First-principles data

| Formula | Symmetry | Case | Functional | Result |
|---|---|---|---|---|
| NiTe3 | P-3m1 | (0001) surface, no spin | r²SCAN+rVV10 | work function 4.73 eV |
| Pa2NiO6 | #150 | - | r²SCAN+U | volume 13.4 Å³ per atom |
| Zn5CdCu12Ge5PoSe24 | #5 | - | hybrid DFT (HSE06) | volume 22.8 Å³ per atom |
| Ba8O9 | #127 | - | hybrid DFT (HSE06) | computed least direct gap 3.44 eV |
| CoTcThSi2 | #119 | - | DFT (r2SCAN) | volume 16.7 Å³ per atom |
| Ni5BiS4 | #123 | - | r²SCAN+rVV10 | shear modulus 51 GPa; Young's modulus 134 GPa |
| Sn8Co | #189 | - | r²SCAN+rVV10 | volume 24.7 Å³ per atom |
| CeBiMg2Mo6O24 | P21 | - | DFT (r2SCAN) | volume 18.2 Å³ per atom |
| LiBaMgGaSiN4 | I-4 | - | r²SCAN+rVV10 | computed band gap 2.13 eV |
| ZrSrN2 | #166 | - | QSGW | least direct gap by QSGW 2.28 eV |
| RuNbSi2 | #58 | - | DFT (r2SCAN) | net magnetic moment 0.00 μB per atom |
| ZrAu4Al2 | I4/mmm | - | DFT (r2SCAN) | volume 17.5 Å³ per atom |